Simulation summary

| compound | system | functional | minimum germanium–oxygen separation r_min [Å] | spring constant for stretching between germanium and the closest oxygen atom [eV/Å²] | separation of germanium from its 2nd nearest neighbouring oxygen atom [Å] | Ge–O stretching force constant for the 2nd nearest O atom [eV/Å²] | 3rd shortest Ge–O interatomic distance [Å] | Ge–O stretching force constant for the 3rd nearest O atom [eV/Å²] |
|---|---|---|---|---|---|---|---|---|
| m-ZrO2 | germanium dopant on a zirconium site, neutral charge state | GGA-PBEsol | 1.88 | 7.6 | 1.92 | 4.4 | 1.94 | 4.9 |